DFT results

With r2SCAN+rVV10, we obtain for a short-circuited TiN(111)/Hf₀.₅Zr₀.₅O₂(001)/TiN(111) capacitor with a polar Pca2_1 film and Ti-terminated electrodes (8 cation planes thick, ordered alloy, rock-salt TiN strained to fit the film, single domain, polarization counted from cubic fluorite, with Ge in place of all the outermost cations at its top interface, polarized away from the top interface, at the interface that the polarization points toward) (remark: not checked against measurements; an interface reacted; the film became distorted at an interface; the film reconstructed here) a Zr(film)–Ti(electrode) contacts per unit interface area of 13.9 per nm², a smallest interatomic separation between film-side Zr and electrode-side Ti of 2.92 Å and an average Zr–Ti contact length (Zr in the film, Ti in the electrode) of 3.40 Å.